Simulation summary

Q: What does PBE give for Ti6IrAu [Pm-3] (-1.5% uniaxial strain along [001])?
A: The density of states within about 0.2 eV of the Fermi energy is 1.217 states/eV per atom.

Q: What does PBE give for ZrTiSi4 [F222, no. 22] (+3% uniaxial strain parallel to [001])?
A: The density of states within about 0.2 eV of the Fermi energy is 0.370 states/eV per atom.

Q: What does PET-OMAD-S (machine-learned potential) give for orthorhombic MgSiN2 [Pna21] (+1% biaxial strain in the (010) plane)?
A: The cell volume per atom is 10.8 Å^3/atom.

Task: estimate the PBEsol result for NbSi5C6 [P3m1, no. 156].
Answer: cell volume per atom 11.0 Å^3/atom